Computed values

We ran r²SCAN on the Si$_{\mathrm{O}}$ defect in ferroelectric orthorhombic hafnium oxide (site 4a, local environment Hf: 3, O: 1, mean bond length at the site 2.21 Å) and found that its distance from the Si atom to its nearest neighbour, O (charge 0) is 1.82 Å, its displacement of the Si atom from the lattice site (charge 0) is 0.84 Å, its distance from the Si atom to its nearest neighbour, Hf (charge -2) is 2.40 Å and its displacement of the Si atom from the lattice site (charge -2) is 0.76 Å. We ran RPBE on rescaled rev-vdW-DF2 geometries on interstitial H in the subsurface of Al-terminated RuAl(100) (most favorable subsurface site in the 2.15–4.3 Å depth range for the most weakly adsorbed atom at a coverage of 9.8 H atoms per nm² (7 per supercell), the rest left on the surface) (remark: the same calculation in rev-vdW-DF2 missed its lab check on pure metals) and found that its energy relative to H on the surface is 0.73 eV. When the gas-phase protolysis Ru(EtCp)(dmpd) + CH3OH → Ru(CH3O)(EtCp) + Hdmpd (Hdmpd: 2,4-dimethyl-1,3-pentadiene, dmpd: 2,4-dimethylpentadienyl) is calculated with transition-state theory with Eckart tunneling on r²SCAN-D4//ωB97X-D3(BJ) (remark: the same calculation in ωB97M-V missed its lab check on rates), the log10 of the rate constant in cm³ molecule⁻¹ s⁻¹ (100 °C, high-pressure limit) is -29.0, the log10 of the rate constant in cm³ molecule⁻¹ s⁻¹ (200 °C, high-pressure limit) is -24.2, the log10 of the rate constant in cm³ molecule⁻¹ s⁻¹ (300 °C, high-pressure limit) is -21.1 and the log10 of the rate constant in cm³ molecule⁻¹ s⁻¹ (400 °C, high-pressure limit) is -19.3. We ran PBEsol + Boltzmann transport with a constant mean free path on YB$_2$C$_2$ in P4/mbm (structure optimized with r2SCAN) (remark: not checked against measurements) and found that its transverse orbital magnetoresistance Δρ/ρ (averaged over three axes, with field times mean free path at 100 T nm) is 0.51 %, its transverse orbital magnetoresistance Δρ/ρ (averaged over three axes, with field times mean free path at 1000 T nm) is 17 %, its longitudinal orbital magnetoresistance Δρ/ρ (averaged over three axes, with field times mean free path at 100 T nm) is 0.19 % and its longitudinal orbital magnetoresistance Δρ/ρ (averaged over three axes, with field times mean free path at 1000 T nm) is 7.3 %. When a surface F atom (bonded to Si, and to Zr of the adsorbate; level with the adsorbate-free surface's top heavy atom; one of 2 alike) beside reacted ZrCl4 (split into Cl3FZr (with F from the slab, on F) and Cl (on Si)) on Si(100)-(2×1), with one F on each dimer atom (coverage 0.85 per nm²) is calculated with r²SCAN ΔSCF on r²SCAN+rVV10 geometries (remark: its lab check passed, but had no case like this; other products may be lower), the core-level F 1s binding energy (from the vacuum level of the adsorbate-free surface, calibrated to one measured line) is 692.09 eV. When parallel-stacked bilayer MoS$_2$ in AbA BcB registry (out-of-plane pressure of 2 GPa, stacking labeled bottom to top, anions in uppercase) is calculated with optB86b-vdW (remark: not checked against measurements), the valence band maximum relative to the vacuum above is -5.559 eV and the conduction band minimum relative to the vacuum above is -4.459 eV. When the reaction MoF$_5$(OH)(g) → MoF$_4$(OH)(g) + F(g) is calculated with CCSD(T)//ωB97X-D3(BJ) (remark: not checked against measurements; some of this molecule's thresholds have a large triples correction), the bond dissociation energy at 0 K is 3.47 eV. When a Zr atom (bonded to 8 O at 2.03 to 2.67 Å; 5.4 Å into the orthorhombic Hf0.5Zr0.5O2 from the electrode's outer plane that the polarization points away from) in a stack of W(001)/o-Hf$_{0.5}$Zr$_{0.5}$O$_2$/W(001) heterostructure with excess O at an areal density of 6.0 nm⁻² is calculated with r²SCAN (remark: one small model of the interface; the stack has a lower, rebuilt form), the Bader charge of Zr (ground state) is 2.70 e. When C15 SrAl$_2$ (structure optimized with r2SCAN) is calculated with LAK + Boltzmann transport with a constant mean free path (remark: not checked against measurements), the transverse orbital magnetoresistance Δρ/ρ (averaged over three axes, with field times mean free path at 100 T nm) is 1.3 %, the transverse orbital magnetoresistance Δρ/ρ (averaged over three axes, with field times mean free path at 1000 T nm) is 43 %, the longitudinal orbital magnetoresistance Δρ/ρ (averaged over three axes, with field times mean free path at 100 T nm) is 0.46 % and the longitudinal orbital magnetoresistance Δρ/ρ (averaged over three axes, with field times mean free path at 1000 T nm) is 9.2 %. We ran r²SCAN ΔSCF on the nearest metal to an H on metal at an O vacancy holding one H (charge -1; with two electrons trapped on metals) in amorphous In-Ga-Zn oxide (In:Ga:Zn = 1:1:4) (remark: not checked against measurements; a learned potential made the glass; most sites may ionize in a larger cell; some sites include a lasting rearrangement of the glass; most sites are probably less stable than at charge +1) and found that its scatter (1σ) of the core-level Ga 2p binding-energy shift (over 4 sites where that is Ga) is 0.23 eV and its scatter (1σ) of the core-level Zn 2p binding-energy shift (over 8 sites where that is Zn) is 0.22 eV. We ran rev-vdW-DF2 on an adatom of Cl on free-standing monolayer phosphorene (remark: not checked against measurements) and found that its formation energy when neutral (from Cl2 gas) is -0.39 eV. When the aqueous half-reaction [SnCl4(H2O)2] + 2 e⁻ ⇌ [SnCl4]²⁻ + 2 H2O is calculated with PBE0-D3(BJ)/SMD//B3LYP-D4 with no outer waters and a literature proton hydration energy (remark: the same calculation in ωB97M-V/SMD missed its lab check; the method's mean absolute error on like measurements is 0.38 V), the standard reduction potential vs SHE is 0.17 V. We ran rev-vdW-DF2 on r²SCAN+rVV10 geometries on the reaction Si-CH3 + HF → Si-F + CH4 of one molecule with one Si-CH3 bond in organosilicate glass (SiCOH) with two methyl groups to three Si (modelled as Si27C18O45H54) (at one 1.83 Å bond picked as typical, with the attacked Si bonded to 3 O and 1 C, and the leaving C to 3 H and 1 Si at angles of 108°, 111° and 113° to the bond) (remark: the same calculation in r2SCAN+rVV10 missed its lab check on reaction energies; the glass is a bond-switching model) and found that its reaction energy (from the free gas and the empty glass, with the by-product removed to the gas, negative if favourable) is -1.48 eV. When iridium in Fm$\bar{3}$m (shear plane (110), shear direction [001], remaining stresses zero) is calculated with RPBE (remark: not checked against measurements; in r2SCAN an instability sets in before the peak), the engineering shear strain at the peak stress is 24.5 %. We ran B2GP-PLYP-D3(BJ)//ωB97X-D3(BJ) on the dissociative (e,2e) reaction of gas-phase RuH(CO) leading to neutral Ru(CO) and the H⁺ ion (remark: not checked against measurements) and found that its thermochemical threshold energy at 0 K is 16.31 eV. When the aqueous cleavage of the Si-O bond of Si(OSi(OH)3)2F-OSi(OH)3 (a cluster model of SiO2) by acid hydrolysis with H3O⁺ (3 added explicit waters, c(etchant) = 1 mol/L, associative path instead of the lowest path located) is calculated with ωB97M-V/C-PCM//B3LYP-D4 (remark: this method missed its lab check; probably too high, as the hydronium must stay beside the bond), the Gibbs energy barrier at 25 °C (largest rise from the reactants or any minimum reached first) is 91.4 kJ/mol.